Computed values

Q: What does HSE06 give for a neutral Va_S center (site 4 of 4) in CdZn7S6Te2 (Cm, no. 8) (32-atom simulation cell, with respect to the elemental phases) (remark: doubtful: it includes the strain energy of another functional's geometry)?
A: The formation energy is 3.94 eV.

Task: estimate the PET-OMat-S (machine-learned potential) result for a neutral Va_Mg center in Mg2In3MnS8 (R-3m, no. 166) (28-atom simulation cell, with respect to the elemental phases).
Answer: formation energy 3.20 eV

Task: estimate the PBEsol result for a neutral Hf_Sc center in ScHf4In5 (P4/mmm, no. 123) (40-atom simulation cell, with respect to the elemental phases).
Answer: formation energy 0.67 eV

Task: estimate the PBEsol result for a neutral Te vacancy (site 2 of 2) in Cd7HgS6Te2 (P3m1) (48-atom cell, from the pure elements).
Answer: formation energy 1.30 eV

Task: estimate the PBEsol result for a neutral Va_N center (site 1 of 2) in B5N2PAs2 (Cm, no. 8) (30-atom simulation cell, with respect to the elemental phases).
Answer: formation energy 4.31 eV

Q: What does r2SCAN+SOC give for a neutral Va_Ta center (site 1 of 2) in Ta3V2N5 (P-6m2, no. 187) (40-atom simulation cell, with respect to the elemental phases)?
A: The formation energy is 3.73 eV.

Task: estimate the PET-MAD-S 1.6 (machine-learned potential) result for a neutral Cl_Au center in Fr4AuCl3 (Cmmm, no. 65) (32-atom simulation cell, with respect to the elemental phases).
Answer: formation energy -3.71 eV

Q: What does r2SCAN give for a neutral Au vacancy (site 2 of 3) in Au5Ag6Cu (Immm) (36-atom cell, from the pure elements)?
A: The formation energy is 0.88 eV.

Task: estimate the PBEsol result for a neutral O interstitial in Ir2ZnGa (P4/mmm) (32-atom cell, from the pure elements).
Answer: formation energy 1.75 eV

Q: What does LAK give for a neutral As_Al center (site 4 of 4) in Al4N2PAs (R3m, no. 160) (32-atom simulation cell, with respect to the elemental phases) (remark: doubtful: it includes the strain energy of another functional's geometry)?
A: The formation energy is 3.53 eV.

Task: estimate the PBEsol result for a neutral Va_Zn center (site 4 of 5) in Zn8S4Se3Te (Pmm2, no. 25) (32-atom simulation cell, with respect to the elemental phases) (remark: doubtful).
Answer: formation energy 3.36 eV

Q: What does r2SCAN+SOC give for a neutral Mo_Ru center (next to 6 Ru, 4 Ta and 4 W) in Ta2W2MoRu5 (P2/m, no. 10) (30-atom simulation cell, with respect to the elemental phases) (remark: doubtful: it includes the strain energy of another functional's geometry)?
A: The formation energy is 0.05 eV.

Q: What does PBEsol give for a neutral Va_Zn center in SrCa2Zn2Si2 (R-3m, no. 166) (28-atom simulation cell, with respect to the elemental phases)?
A: The formation energy is 1.46 eV.

Q: What does HSE06 give for a neutral Va_As center (site 1 of 2) in Sc5TiAs6 (C2/m, no. 12) (36-atom simulation cell, with respect to the elemental phases) (remark: doubtful: it includes the strain energy of another functional's geometry)?
A: The formation energy is 3.49 eV.

Q: What does r2SCAN+D3(BJ)-ATM give for a neutral Mo-on-Ta antisite (site 2 of 2) in a sheet of Ta2Mo3S10 (30-atom cell, from the pure elements)?
A: The formation energy is 0.66 eV.

Task: estimate the r2SCAN+D3(BJ) result for a neutral In vacancy in Ag2In2GeO6 (C2/m) (33-atom cell, from the pure elements).
Answer: formation energy 7.17 eV

Task: estimate the PBEsol+D3 result for a neutral Sb vacancy (site 4 of 4) in In3AsSb2 (P3m1) (36-atom cell, from the pure elements) (remark: doubtful: it includes the strain energy of another functional's geometry).
Answer: formation energy 2.30 eV

Task: estimate the r2SCAN result for a neutral Pt-on-Ni antisite (site 1 of 2) in FePtPdNi (Amm2) (32-atom cell, from the pure elements).
Answer: formation energy -0.15 eV

Q: What does GAM give for a neutral Br interstitial in CuMnBr6 (C2/m) (24-atom cell, from the pure elements) (remark: doubtful: it includes the strain energy of another functional's geometry)?
A: The formation energy is 1.07 eV.

Q: What does r2SCAN+SOC give for a neutral W_Zr center in ZrWN2 (P-6m2, no. 187) (32-atom simulation cell, with respect to the elemental phases) (remark: doubtful: it includes the strain energy of another functional's geometry)?
A: The formation energy is 3.47 eV.

Task: estimate the r2SCAN+SOC result for a neutral Pt_Hf center in ScHfPtPd (F-43m, no. 216) (32-atom simulation cell, with respect to the elemental phases) (remark: doubtful: it includes the strain energy of another functional's geometry).
Answer: formation energy -0.97 eV

Task: estimate the HSE06 result for a neutral Va_S center (3-fold site) in Bi2OS2 (Cmc21, no. 36) (30-atom simulation cell, with respect to the elemental phases) (remark: doubtful: it includes the strain energy of another functional's geometry).
Answer: formation energy 1.81 eV

Task: estimate the MACE-MPA-0 (machine-learned potential) result for a neutral Va_Ir center in TaIr2Cu (I4/mmm, no. 139) (32-atom simulation cell, with respect to the elemental phases).
Answer: formation energy 2.19 eV

Q: What does r2SCAN give for a neutral Va_Pt center (next to 12 Pt) in Pt7Ge (Fm-3m, no. 225) (32-atom host supercell, Pt-rich regime)?
A: The formation energy is 0.86 eV.